| Compound | Symmetry | System | Functional | Remark | Result |
|---|---|---|---|---|---|
| the reactant complex of the gas-phase ligand exchange RhCl(CO)2 + SiF4 → RhF(CO)2 + SiClF3 | - | singlet | PW6B95-D3(BJ)//ωB97X-D3(BJ) | not checked against measurements | enthalpy at 298 K relative to the separated reactants -35.5 kJ/mol |
| hydroxylated m-HfO2(-111) with 2.3 terminal and 2.3 bridging OH groups per nm² | - | gain peak (mostly the wag of CH2 bonded to two C) in the infrared difference spectrum (after less before, reacting groups only, field normal to the surface, 20 cm-1 line width) of the step O-H* + Si(nPr)Cl3 → O-Si(nPr)Cl2* + HCl, 1.3 nm² surface cell | r²SCAN+rVV10 | such values missed their lab check in r2SCAN+rVV10; the product may have lower forms | harmonic wavenumber 1349 cm-1 |
| HfO2 on SiO2/Si(110) | - | O atom (bonded to 1 Si at 1.63 Å and 1 Hf at 1.91 Å with an angle of 163°; 5.1 Å from the defect's centre; at the SiO2/HfO2 interface nearest the channel's lower face) at interstitial H (charge -1; 0.6 Å into the amorphous SiO2 from the SiO2/HfO2 interface nearest the channel's lower face) in a stack | PBEsol ΔSCF on HSE06 geometries | atoms' shifts narrowly missed their lab check; one small model of the interface | core-level O 1s binding-energy shift (relative to the mean line inside the amorphous SiO2 on the channel's upper face without the defect) -0.73 eV; initial-state part of the O 1s shift (relative to the mean line inside the amorphous SiO2 on the channel's upper face without the defect) -0.21 eV; final-state (screening) part of the O 1s shift (relative to the mean line inside the amorphous SiO2 on the channel's upper face without the defect) -0.52 eV |
| rutile germanium(IV) oxide | - | Ir atom occupying a Ge lattice site (Ir_Ge), spin-polarized, total moment 1 μB at charge state 0 and 0 μB at charge state -1 | HSE06 + one-dimensional multiphonon theory | other routes probably dominate; such values missed their lab check badly, and real capture can be far faster | direct multiphonon capture cross-section at 300 K (electron capture at charge 0) 1.9e-23 cm²; direct multiphonon capture cross-section at 150 K (electron capture at charge 0) 2.6e-23 cm²; direct multiphonon capture cross-section at 450 K (electron capture at charge 0) 1.5e-23 cm²; direct multiphonon capture coefficient at 300 K (electron capture at charge 0) 4.2e-16 cm³/s; activation energy of the capture cross-section near 300 K (electron capture at charge 0) -0.01 eV; direct multiphonon capture cross-section at 300 K (hole capture at charge -1) 4.1e-22 cm² |
| O vacancy near the interface of amorphous Al2O3 on cubic bixbyite In2O3(001) | - | d = 3.1 Å from interface 2 into a-Al2O3, local coordination 3 × Al | HSE | one site in one model; this method missed its lab check | isotropic Al-27 hyperfine coupling of the atom with the most spin (charge state +1) 796.6 MHz |
| excess boron atom in a-Ta36Si14N50 | - | in one cell, at the highest saddle of the easiest endless path, with nearby atoms N 1.54, N 1.57, Si 2.08, Ta 2.34, Ta 2.34, Ta 2.79 Å away, without zero-point energy | RPBE on rescaled r²SCAN geometries | not checked against measurements; the glass itself settled at a saddle, which makes this unsure; for H in metallic glasses such barriers are mostly above the measured ones; a learned potential made the glass | activation energy of permeation (per atom, from α-rhombohedral B) 2.71 eV |
| surface-hydroxylated m-ZrO2(001) (7.5 OH_br/nm²) | - | surface Zr atom (bonded to 6 O, and to N of the adsorbate; 1.1 Å below the adsorbate-free surface's top heavy atom) beside the adsorbed product of the step O-H* + Ta(NMe2)5 → O-Ta(NMe2)4* + HNMe2, 0.93 nm⁻² coverage | r²SCAN+rVV10 | the product may have lower forms | shortest bond length Zr-O 2.05 Å; longest bond length Zr-O 2.25 Å; bond length Zr-N (to the adsorbate) 2.54 Å |
| TaSi2 (tantalum disilicide) | P6222, No. 180 | free-standing [0001] NW (diameter 0.65 nm), longitudinal transport at 300 K, one 15-atom Ta5Si10 unit per period | PBEsol + non-self-consistent spin-orbit coupling on rescaled r²SCAN geometries | not checked against measurements; partly reconstructed from the ideal cut | ballistic conductance (Fermi level shifted by -0.2 eV) 1.09 G₀; ballistic conductance (Fermi level shifted by -0.1 eV) 1.81 G₀; ballistic conductance (Fermi level shifted by +0.1 eV) 2.53 G₀; ballistic conductance (Fermi level shifted by +0.2 eV) 2.85 G₀ |
| (101) surface of α-cristobalite SiO2 with 4.9 Q³ silanols per nm² | - | reaction In-O-H* + TiCl4 → In-O-TiCl3* + HCl (next cycle's ligand exchange; following O-H* + InMe3 → O-InMe2* + CH4 and then O-InMe2* + H2O → O-InMe(OH)* + CH4 and then O-InMe(OH)* + H2O → O-In(OH)2* + CH4; the grafted In is bonded to one O and one OH of the surface), cell area 1.63 nm² | RPBE//r²SCAN+rVV10 | not checked against measurements; other bonds change too; the starting surface has a lower form | reaction energy (from the separated reactants to the separated products) -0.19 eV; reaction energy (from the separated reactants to the adsorbed products, before desorption) -0.14 eV; desorption energy of the gaseous product -0.05 eV |
| free-standing HfO2 slab (parent phase: monoclinic P21/c, orientation: (-111), cation layers: 6) | - | 2 H2O per side, doping 2 Y_Hf and 1 V_O per 44 Å² cell, dopants in the cation layer under the surface one | PBEsol on r²SCAN+rVV10 geometries | the same calculation in r2SCAN+rVV10 missed its lab check | segregation energy from the film's middle (negative if favorable) -0.189 eV per Y |
| reaction Ru(EtCp)2* → Ru(cyclo[C(CHCH3)CHCHCHCH])(EtCp)* + H* on Ru(0001) precovered with 7.5 CO per nm² | - | supercell area of 1.59 nm² | rev-vdW-DF2 | this method missed its lab check on clean surfaces' barriers; any barrier to entering the layer is left out | energy of the transition state relative to the gas-phase reactant -1.45 eV |
| Ni3Si (trinickel silicide) | Pm-3m, No. 221 | Pd diffusing interstitially | RPBE on r²SCAN geometries | not checked against measurements | migration barrier (in all three dimensions) 1.21 eV; solution energy at the highest saddle (against bulk Pd) 4.53 eV |
| abstraction reaction AlF3 + GeH3 → AlF2 + GeH3F in the gas phase | - | - | PBE0-D3(BJ)//ωB97X-D3(BJ) | - | reaction enthalpy at 298 K 105.0 kJ/mol |
| clean (0001) surface of hexagonal La2O3 | - | C atom (bonded to H and 2 C, and to La of the surface) of intact adsorbed acetylacetone (enol), 0.83 nm⁻² coverage | HSE06 ΔSCF on r²SCAN+rVV10 geometries | its lab check passed, but had no case like this; at best metastable, as a reacted form is lower; a little less sure, as it converged slowly | core-level C 1s binding energy (from the vacuum level of the adsorbate-free surface, calibrated to one measured line) 288.29 eV |
| added B atom in a-Pd80Si20 | - | starting positions at the largest voids, after relaxation, mean over sites | r²SCAN | a learned potential made the glass | Bader charge of B (at the easiest hop's saddle) 0.45 e; Bader volume of B (at the easiest hop's saddle) 6.4 Å³; magnetic moment of B (at the easiest hop's saddle) 0 μB; distance from B to its nearest atom (at the easiest hop's saddle) 1.98 Å |
| Al3Sc (scandium trialuminide) | Pm-3m, No. 221 | isolated 1.3 nm thick (110) slab, 9 atomic layers thick, Al-terminated top and bottom, top side covered with 4.2 ordered F adatoms per nm², current in the [001] direction at 300 K | PBEsol on rescaled r²SCAN geometries | not checked against measurements | ballistic conductance per width 9.59 G₀/nm; ballistic conductance per cross-sectional area 0.573 ×10¹⁵ S/m²; ratio to the bulk's ballistic conductance per area 0.981; ratio to the bulk's conductivity (at the same constant relaxation time) 0.666; ratio to the clean film's ballistic conductance (along the same crystal direction) 0.917 |
| the reaction IrF6* → IrF5* + F* on Al/Ir-terminated IrAl(110) precovered with 2.9 CH3CH(CH2)CH3 per nm² | - | 1.02 nm² cell | RPBE//rev-vdW-DF2 | any barrier to entering the layer is left out | energy of the transition state relative to the gas-phase reactant -2.98 eV |
| HfZrO4 (hafnium zirconate) | Pc, No. 7 | Ta atom occupying a Hf lattice site neighboring a La atom occupying a Hf lattice site (Ta_Hf–La_Hf), polar orthorhombic phase, Hf and Zr in alternate (001) planes, charge -1, spin 1/2, about C1 symmetry, nucleus: O with 1 Hf at 2.12 Å, 2 Zr at 2.15 to 2.23 Å and 1 Ta at 2.23 Å, 2.23 Å from the atom with the most spin | HSE | - | isotropic ¹⁷O hyperfine coupling a 0.01 MHz; axial ¹⁷O hyperfine coupling b (A∥ = a + 2b) -3.29 MHz; quadrupole coupling eQVzz/h of ¹⁷O -0.70 MHz; field-gradient asymmetry η 0.63; net spin on the atom (in its Voronoi cell) 0.034 electrons; net p spin on the atom (in its PAW sphere) 0.008 electrons |
| hydroxylated α-Al2O3(1-102) (4.1 terminal OH/nm², 4.1 bridging OH/nm²) | - | band of the O-H stretch of OH bonded to Al (one mode per cell) at the reacting site before the step O-H* + SiMe3(NMe2) → O-SiMe3* + HNMe2, 1.2 nm² surface cell | GGA-PBEsol | - | mean length of the stretching bonds 0.968 Å |
| amorphous Ga-Zn-O with Ga:Zn = 2:1 | - | O atom (bonded to 3 Ga; 3.27 Å from the defect) at interstitial H (charge +1; as a hydroxyl; nearest metals Ga at 2.4 Å, Zn at 2.5 Å, Zn at 2.6 Å, Ga at 2.7 Å and Ga at 3.0 Å) | LAK on r²SCAN geometries | such values missed their lab check; a learned potential made the glass; includes a lasting rearrangement of the glass | quadrupole coupling C_Q of ¹⁷O 5.16 MHz |
| CoCl2(10-14) with a single CoCl2 unit added | - | reaction Co* + 2 Cl* + en(g) → CoCl2(en)(g) (en = ethylenediamine) at the added Co atom (originally bonded to 4 Cl), 1.49 nm² supercell | RPBE//r²SCAN+rVV10 | not checked against measurements; its electronic state is in doubt | overall reaction energy per atom removed -1.14 eV |
| otherwise clean GaN(10-10) surface | - | reaction NH3(g) + C2H5* → NH2* + C2H6(g) (exchange with a surface group; the molecule's H atom bonds to the surface group's C atom, and the rest of the molecule stays on the surface) at a surface Ga atom, neighbouring N capped by H, 1.32 nm² simulation cell | RPBE//r²SCAN+rVV10 | not checked against measurements | adsorption energy before reaction (negative if bound) -1.00 eV; reaction energy (from the separated reactants to the separated products) -0.62 eV; reaction energy (from the separated reactants to the adsorbed products, before desorption) 0.15 eV |
| clean amorphous InGaZnO4 surface | - | N atom (in C4H12HfN2; bonded to 2 C and Hf, and to Zn of the surface) of the adsorbed product of the step Hf(NMe2)3* → Hf(NMe2)2* + NMe2* (earlier: Hf(NMe2)4 dissociates at its bond to NMe2), 0.86 nm⁻² coverage | r²SCAN+rVV10 | one small patch, and a learned potential made the glass; the product may have lower forms | bond length N-C 1.47 Å; bond length N-Hf 2.26 Å; bond length N-Zn (to the surface) 2.02 Å; height above the adsorbate-free surface's top heavy atom 0.8 Å |
| ordinary Si–O bond near the interface between the SiO2 film and the polar surfaces of 4H-SiC (model no. 3) | - | 0.2 Å into the amorphous SiO2 from interface 1, the Si face, (0001), of 4H-SiC against SiO2, total charge 0, reaction: Si-O + H2O → Si-OH + H-O | r²SCAN+rVV10 | one path at one site in one model; a route with other bond changes is lower; HSE06 and r2SCAN have different tops; r2SCAN's zero-point terms may not suit the hybrids; not checked against measurements | energy of the transition state relative to the neutral site alone and H2O in the gas 1.37 eV |